Computed values

amorphous 10:1:1 indium-gallium-zinc oxide, In atom (bonded to 5 O at 2.05 to 2.26 Å), defect-free, quenched sample 2
functional: HSE06 on r²SCAN geometries
remark: such values missed their lab check, which had only other elements; a learned potential made the glass
quadrupole coupling C_Q of ¹¹⁵In: -244 MHz

a-InGaZnO₄ (low density, 5.24 g/cc), In atom (with a share of the trapped electrons; neighbours O at 2.15, 2.23 and 2.40 Å; nearest metal Zn at 2.63 Å; 3.1 Å from the defect) at interstitial H (charge -1; as a hydroxyl; nearest metals Zn at 2.4 Å, Zn at 2.5 Å, Zn at 2.6 Å, In at 3.1 Å and Ga at 3.3 Å)
functional: r2SCAN
remark: such values missed their lab check, which had only other elements; a learned potential made the glass; metals trap two of the electrons, and in HSE06 such forms are almost never as stable as charge +1; includes a lasting rearrangement of the glass; the sign means little, as η is near 1
quadrupole coupling C_Q of ¹¹⁵In: -346 MHz
field-gradient asymmetry η: 0.95

amorphous In-Ga-Zn oxide (In:Ga:Zn = 3:1:1), In atom (bonded to 5 O at 2.05 to 2.20 Å), defect-free, quenched sample 2
functional: r2SCAN
remark: such values missed their lab check, which had only other elements; a learned potential made the glass
quadrupole coupling C_Q of ¹¹⁵In: -157 MHz
field-gradient asymmetry η: 0.58

amorphous 4:1:1 indium-gallium-zinc oxide, In atom (bonded to 5 O at 2.09 to 2.20 Å), defect-free, quenched sample 4
functional: r²SCAN with semicore states
remark: such values missed their lab check, which had only other elements; a learned potential made the glass
quadrupole coupling C_Q of ¹¹⁵In: 348 MHz

amorphous In-Ga-Zn oxide (In:Ga:Zn = 2:3:1), In atom (bonded to 5 O; 3.86 Å from the defect) at an O vacancy holding one H (charge +1; as H on metal; the missing O was bonded to 1 In and 2 Ga; nearest metals Ga at 2.0 Å, In at 2.0 Å, Ga at 2.4 Å, Ga at 3.5 Å and Zn at 3.5 Å)
functional: r2SCAN
remark: such values missed their lab check, which had only other elements; a learned potential made the glass
quadrupole coupling C_Q of ¹¹⁵In: 204 MHz
field-gradient asymmetry η: 0.32

amorphous InZnO_x (In/Zn = 1/3), In atom (bonded to 6 O; 3.25 Å from the defect) at interstitial H (charge +1; as a hydroxyl; nearest metals Zn at 2.4 Å, Zn at 2.5 Å, Zn at 2.5 Å, Zn at 2.5 Å and In at 2.6 Å)
functional: r2SCAN
remark: such values missed their lab check, which had only other elements; a learned potential made the glass
quadrupole coupling C_Q of ¹¹⁵In: -242 MHz
field-gradient asymmetry η: 0.21

amorphous 3:1:2 indium-gallium-zinc oxide, In atom (bonded to 5 O; 3.84 Å from the defect) at interstitial H (charge -1; as H on metal; nearest metals Zn at 1.7 Å, In at 2.0 Å, Ga at 2.9 Å, Zn at 2.9 Å and Zn at 3.2 Å)
functional: LAK on r²SCAN geometries
remark: such values missed their lab check, which had only other elements; a learned potential made the glass; usually not the lowest form at this charge
quadrupole coupling C_Q of ¹¹⁵In: -209 MHz

amorphous In-Ga-Zn oxide (In:Ga:Zn = 4:2:3), In atom (bonded to 5 O; to 6 O without the defect; 2.40 Å from the defect) at an O vacancy (charge 0; the missing O was bonded to 2 In and 2 Ga; nearest metals Ga at 1.5 Å, Ga at 1.9 Å, In at 2.4 Å, In at 2.5 Å and Zn at 3.5 Å)
functional: HSE06 on r²SCAN geometries
remark: such values missed their lab check, which had only other elements; a learned potential made the glass; it may ionize in a larger cell
quadrupole coupling C_Q of ¹¹⁵In: -151 MHz

amorphous In₂O₃, In atom (bonded to 5 O at 2.02 to 2.47 Å), defect-free, quenched sample 2
functional: r²SCAN with semicore states
remark: such values missed their lab check, which had only other elements; a learned potential made the glass
quadrupole coupling C_Q of ¹¹⁵In: -419 MHz

amorphous 2:1:1 indium-gallium-zinc oxide, In atom (bonded to 6 O; 3.99 Å from the defect) at an O vacancy holding one H (charge +1; as H on metal; the missing O was bonded to 3 In and 1 Zn; nearest metals In at 1.9 Å, In at 2.5 Å, Zn at 2.6 Å, In at 2.7 Å and In at 3.3 Å)
functional: LAK on r²SCAN geometries
remark: such values missed their lab check, which had only other elements; a learned potential made the glass; includes a lasting rearrangement of the glass
quadrupole coupling C_Q of ¹¹⁵In: -247 MHz

amorphous 5:1:3 indium-gallium-zinc oxide, In atom (with a share of the trapped electrons; neighbours O at 2.17, 2.19 and 2.27 Å; nearest metal Zn at 2.76 Å; 1.35 Å from the defect) at an O vacancy (charge 0; the missing O was bonded to 2 In and 2 Zn; nearest metals In at 1.4 Å, Zn at 1.8 Å, Zn at 2.6 Å, In at 2.6 Å and Zn at 3.1 Å)
functional: LAK on r²SCAN geometries
remark: such values missed their lab check, which had only other elements; a learned potential made the glass
quadrupole coupling C_Q of ¹¹⁵In: 254 MHz
field-gradient asymmetry η: 0.37

amorphous 5:1:6 indium-gallium-zinc oxide, In atom (bonded to 6 O; 2.72 Å from the defect) at an O vacancy (charge 0; the missing O was bonded to 2 In and 2 Zn; nearest metals In at 1.4 Å, Zn at 2.2 Å, Zn at 2.6 Å, Zn at 2.6 Å and In at 2.7 Å)
functional: LAK on r²SCAN geometries
remark: such values missed their lab check, which had only other elements; a learned potential made the glass
quadrupole coupling C_Q of ¹¹⁵In: 219 MHz

amorphous In-Ga oxide (In:Ga = 1:1), In atom (bonded to 6 O; 3.16 Å from the defect) at interstitial H (charge +1; as a hydroxyl; nearest metals Ga at 2.4 Å, In at 2.6 Å, Ga at 2.9 Å, In at 3.0 Å and In at 3.2 Å)
functional: r2SCAN
remark: such values missed their lab check, which had only other elements; a learned potential made the glass; the sign means little, as η is near 1
quadrupole coupling C_Q of ¹¹⁵In: 197 MHz
field-gradient asymmetry η: 0.90

amorphous InGaO_x (In/Ga = 3/1), In atom (bonded to 6 O; 3.12 Å from the defect) at interstitial H (charge +1; as a hydroxyl; nearest metals In at 2.8 Å, Ga at 2.9 Å, In at 2.9 Å, In at 3.1 Å and In at 3.1 Å)
functional: r2SCAN
remark: such values missed their lab check, which had only other elements; a learned potential made the glass; includes a lasting rearrangement of the glass
quadrupole coupling C_Q of ¹¹⁵In: 253 MHz
field-gradient asymmetry η: 0.50

amorphous 3:2:1 indium-gallium-zinc oxide, In atom (bonded to 6 O; 3.79 Å from the defect) at an O vacancy (charge +2; the missing O was bonded to 3 In and 1 Ga; nearest metals In at 2.1 Å, In at 2.5 Å, In at 2.5 Å, Ga at 2.8 Å and Ga at 3.7 Å)
functional: r2SCAN
remark: such values missed their lab check, which had only other elements; a learned potential made the glass
quadrupole coupling C_Q of ¹¹⁵In: 235 MHz
field-gradient asymmetry η: 0.70

amorphous 1:1:2 indium-gallium-zinc oxide, In atom (bonded to 5 O; to 6 O without the defect; 2.22 Å from the defect) at an O vacancy (charge +2; the missing O was bonded to 2 In and 1 Ga; nearest metals In at 2.2 Å, Ga at 2.5 Å, In at 2.5 Å, Zn at 3.4 Å and In at 3.9 Å)
functional: HSE06 on r²SCAN geometries
remark: such values missed their lab check, which had only other elements; a learned potential made the glass; includes a lasting rearrangement of the glass
quadrupole coupling C_Q of ¹¹⁵In: 202 MHz